At the DFT (PBEsol) level, GeSi7 (R3) (-4.5% biaxial strain in the (0001) plane, other dimensions held) shows an average DOS within approximately ±0.2 eV of the Fermi level of 0.172 states/eV per atom and an average in-plane normal stress (+ tensile, − compressive) of -11.27 GPa.

According to SCAN, TaWCSi (C2/m) (+2.4% biaxial strain in the (001) plane, other dimensions held) has an average DOS within approximately ±0.2 eV of the Fermi level of 0.356 states/eV per atom, a strain energy of 27.11 meV atom⁻¹ and an average in-plane normal stress (+ tensile, − compressive) of 13.51 GPa.

According to DFT (PBEsol), Co2Pt2SiGe (No. 187) has an average DOS within approximately ±0.2 eV of the Fermi level of 0.705 states/eV per atom, a spin polarization near the Fermi level of -15.00 % and a max. atomic spin moment ms of 0.774 Bohr magnetons.

At the DFT (PBEsol) level, SnSi3Ge4 (Cm) (+0.75% biaxial strain in the (100) plane) shows an average DOS within approximately ±0.2 eV of the Fermi level of 0.054 states/eV per atom, a strain energy of 1.209 meV atom⁻¹ and an average in-plane normal stress (+ tensile, − compressive) of 1.183 GPa.

At the DFT (PBEsol) level, GeSn7 (P-43m) (+1.6% uniaxial strain along [110]) shows an average DOS within approximately ±0.2 eV of the Fermi level of 0.080 states/eV per atom, a strain energy of 1.342 meV atom⁻¹ and a σ (uniaxial, tension positive) of 0.922 GPa.

At the DFT (PBEsol) level, the manganese platinum telluride MnPtTe2 (No. 51) (+2% [100] uniaxial strain, lateral dimensions fixed) shows an average DOS within approximately ±0.2 eV of the Fermi level of 0.667 states/eV per atom, a spin polarization near the Fermi level of -20.20 %, a max. atomic spin moment ms of 3.265 Bohr magnetons, a strain energy of 2.972 meV atom⁻¹ and a σ (uniaxial, tension positive) of 2.490 GPa.

At the r2SCAN meta-GGA level, B2 HfCo shows an average DOS within approximately ±0.2 eV of the Fermi level of 0.396 states/eV per atom, a ⟨vF⟩ of 5.632 10⁵ m/s and a max. atomic spin moment ms of 1.416 Bohr magnetons.

According to DFT-LDA, the bismuth telluride Bi2Te (No. 129) has an average DOS within approximately ±0.2 eV of the Fermi level of 0.604 states/eV per atom.

According to vdW-DF-cx, ZrVSiGe (No. 25) (biaxially strained by +1.2% in the (001) plane) has an average DOS within approximately ±0.2 eV of the Fermi level of 0.856 states/eV per atom, a strain energy of 3.674 meV atom⁻¹ and an average in-plane normal stress (+ tensile, − compressive) of 2.937 GPa.

At the RPBE level, the tantalum niobium nitride Ta5NbN3 (No. 8) (biaxially strained by +2% in the (001) plane) shows an average DOS within approximately ±0.2 eV of the Fermi level of 0.374 states/eV per atom.

According to WC, TaNbAsP (Imm2) (+1.6% uniaxial strain along [010]) has an average DOS within approximately ±0.2 eV of the Fermi level of 0.151 states/eV per atom and a ⟨vF⟩ of 3.502 10⁵ m/s.

According to DFT (PBE), W2O3S3 (No. 35) (remark: doubtful) has an average DOS within approximately ±0.2 eV of the Fermi level of 0.044 states/eV per atom.

According to DFT (PBEsol), WTiO4 (Cmmm) (at 6 GPa) has an average DOS within approximately ±0.2 eV of the Fermi level of 0.565 states/eV per atom.

At the r2SCAN meta-GGA level, ScAu2 intermetallic (No. 139) shows an average DOS within approximately ±0.2 eV of the Fermi level of 0.340 states/eV per atom and a ⟨vF⟩ of 6.059 10⁵ m/s.

At the DFT-LDA level, ZrTiGe2 (Amm2) (-1% biaxial strain in the (001) plane) shows an average DOS within approximately ±0.2 eV of the Fermi level of 0.403 states/eV per atom, a strain energy of 3.139 meV atom⁻¹ and an average in-plane normal stress (+ tensile, − compressive) of -2.863 GPa.

According to DFT (PBEsol), VTiCN (R3m) (+1.2% uniaxial strain along [0001]) has an average DOS within approximately ±0.2 eV of the Fermi level of 0.410 states/eV per atom, a ⟨vF⟩ of 4.323 10⁵ m/s, a strain energy of 1.886 meV atom⁻¹ and a σ (uniaxial, tension positive) of 5.787 GPa.

At the DFT-LDA level, SiSBr2 (No. 12) shows an average DOS within approximately ±0.2 eV of the Fermi level of 0.280 states/eV per atom.

At the DFT (PBE) level, B2NSb (No. 160) shows an average DOS within approximately ±0.2 eV of the Fermi level of 0.204 states/eV per atom and a ⟨vF⟩ of 4.214 10⁵ m/s.

According to SCAN, bcc Ta (biaxially strained by +1.5% in the (001) plane) has an average DOS within approximately ±0.2 eV of the Fermi level of 1.323 states/eV per atom and a ⟨vF⟩ of 6.112 10⁵ m/s.

According to r2SCAN meta-GGA, SiC (No. 187) has an average DOS within approximately ±0.2 eV of the Fermi level of 0.085 states/eV per atom.

According to r2SCAN meta-GGA, CuRuRhNiAl4 (No. 25) has an average DOS within approximately ±0.2 eV of the Fermi level of 0.430 states/eV per atom.

At the r2SCAN meta-GGA level, the tantalum molybdenum nitride TaMoN2 (No. 25) shows an average DOS within approximately ±0.2 eV of the Fermi level of 0.383 states/eV per atom and a ⟨vF⟩ of 4.484 10⁵ m/s.

According to SCAN, Hf2Zr2C3N (No. 160) (+1% uniaxial strain parallel to [0001]) has an average DOS within approximately ±0.2 eV of the Fermi level of 0.153 states/eV per atom.

At the DFT (PBE) level, B2 RuAl (No. 221) shows an average DOS within approximately ±0.2 eV of the Fermi level of 0.814 states/eV per atom and a ⟨vF⟩ of 5.448 10⁵ m/s.